orthorhombic intermetallic Zr6FeCo5 (Cmmm), (010) face, 20.0 Å thick film / r2SCAN+rVV10 / specific surface energy: 2.25 J/m2
CoPSe (P21/c), (100) surface, 11.1 Å film / BEEF-vdW (remark: doubtful: it includes the strain energy of another functional's geometry) / specific surface energy: 0.57 J/m2
orthorhombic UTcC2 (uranium technetium carbide) (Pnma), (001) face, 16.4 Å thick film / SevenNet-0 (machine-learned potential) / specific surface energy: 2.10 J/m2
orthorhombic Y2InN (yttrium indium nitride) (Cmcm), (001) face, 12.0 Å thick film / HISS (remark: doubtful: it includes the strain energy of another functional's geometry) / specific surface energy: 0.98 J/m2
monoclinic lutetium orthoniobate (LuNbO4) (C2/m), (001) face, 6.7 Å thick film / PBEsol / specific surface energy: 1.10 J/m2
monoclinic intermetallic Mg5Pt2 (C2/c), (001) face, 11.2 Å thick film / PBEsol / specific surface energy: 1.34 J/m2
hexagonal Ti3Ir2Ge3 (titanium iridium germanide) (P-62m), (10-10) face, 6.1 Å thick film / MACE-MPA-0 (machine-learned potential) / specific surface energy: 1.99 J/m2
rhombohedral intermetallic Sc2Pd2Sn (R-3m), (0001) face, 9.8 Å thick film / HSE06 (remark: doubtful: it includes the strain energy of another functional's geometry) / specific surface energy: 1.41 J/m2